Simulation summary

According to PBEsol+SOC, Sr2Fe3O5 (Cmmm) has a DOS within ~0.2 eV of EF of 0.588 states/eV per atom, a maximum local spin moment of 3.062 μB and a magnitude of the largest atomic orbital magnetic moment of 0.037 μB.
At the LDA level, tetragonal Sc₃Pd₂Ag intermetallic (P4/mmm) shows a DOS within ~0.2 eV of EF of 0.781 states/eV per atom.
According to WC, W2V2Si3Ge (Pm) (on the lattice of W2Ti2Si3Ge) has a DOS within ~0.2 eV of EF of 0.729 states/eV per atom.
At the HSE06 level, tetragonal PdCu₆Zn intermetallic (P4/mmm) shows a DOS within ~0.2 eV of EF of 0.228 states/eV per atom.